Calculated properties

Al5As3Se3(110) surface (#25) by r2SCAN+rVV10 => surface energy per unit area 0.97 J/m^2
Ba2Hf7O16 (R-3) by HSE06 hybrid DFT => calculated bandgap energy 5.71 eV
TiCoGe (#189) by r2SCAN meta-GGA => shear modulus 85 GPa, E 219 GPa
ilmenite-type MnSnO3 (R-3) by r2SCAN meta-GGA => shear modulus 54 GPa, E 145 GPa
Ti2Si3 (#69) by r2SCAN meta-GGA => B0 138 GPa
Ca2N (#166) by r2SCAN meta-GGA => volumetric mass density 2.17 g/cm^3, signed distance to the hull of all other phases (positive above) -80 meV atom⁻¹, cohesive energy Ec 3.88 eV per atom, Fermi-level density of states 0.26 per eV per atom
ZnGeO3 ilmenite by rev-vdW-DF2 => cell volume per atom 10.1 Å3/atom
full-Heusler Co2FeSn(331) surface by r2SCAN meta-GGA => surface energy per unit area 1.90 J/m^2
G-phase Zr6Co16Ge7 by r2SCAN+DMFT at 600 K with a fixed double counting => T_vis of a 10 nm metal film from DMFT 22 %, paramagnetic gap from the DMFT optics calculation 0.0 eV, optical spectral weight ratio SW_DMFT/SW_band (0.5 eV cutoff) 99 %, α(5000 nm) from DMFT 22.2 per μm, reflectivity at 5000 nm (DMFT) 80 %, flat-surface solar absorptivity calculated by DMFT 39.6 %
In3GaTi2O10 (#4) by r2SCAN+U => calculated bandgap energy 3.01 eV
ErMn6Ge6 (#191) by r2SCAN meta-GGA => volumetric mass density 8.24 g/cm^3, signed distance to the hull of all other phases (positive above) 17 meV atom⁻¹, Fermi-level density of states 0.24 per eV per atom
LiNdTi2O6 (#26) by r2SCAN meta-GGA => B0 142 GPa
MgCdZn2Te4 (#121) by r2SCAN+rVV10 => B0 46 GPa
Hf2CuGe2 (P4/mbm) by r2SCAN meta-GGA => volumetric mass density 11.08 g/cm^3, signed distance to the hull of all other phases (positive above) 125 meV atom⁻¹, cohesive energy Ec 5.36 eV per atom, Fermi-level density of states 0.23 per eV per atom
Pb3Zn3WO6(PO4)2 (#150) by r2SCANh => net magnetic moment μ 0.00 μB per atom
Ba3(BO3)P (P63/mmc) by r2SCAN+rVV10 => volumetric mass density 4.73 g/cm^3, signed distance to the hull of all other phases (positive above) -35 meV atom⁻¹, cohesive energy Ec 5.68 eV per atom
Y3Pd2Au3 (#189) by r2SCAN+rVV10 => calculated bandgap energy 0.00 eV
NaZnSb2(103) surface (#59) by r2SCAN+rVV10 => work function 4.41 eV
LiGdTe2 (P3m1) by r2SCAN meta-GGA => cell volume per atom 32.3 Å3/atom
Y4CN(40-1) surface (#12) by r2SCAN meta-GGA => surface energy per unit area 1.50 J/m^2
YMgGa (#189) by r2SCAN meta-GGA => visible light transmittance of a film 10 nm thick 18 %, −Re(ε)/Im(ε) at a wavelength of 633 nm 0.09, R(633 nm) 60 %, ΔR between polarizations at 633 nm 2 points, ⟨ε2^inter⟩ (λ = 800–2500 nm) 36.2, mean absorption cross section per unit volume of a small sphere in water at wavelengths from 700 to 1350 nm 3.5 μm² per μm³
P(011) surface (#2) by r2SCAN+rVV10 => surface energy per unit area 0.14 J/m^2
pyrite-type NiSe2 by r2SCAN meta-GGA => heat of formation -0.33 eV per atom [experiment: formation enthalpy = -115.5 kJ/mol, or -0.399 eV/atom (298.15 K, direct reaction calorimetry)]
CaZnSi3O8(111) surface (#2) by r2SCAN meta-GGA => surface energy per unit area 0.97 J/m^2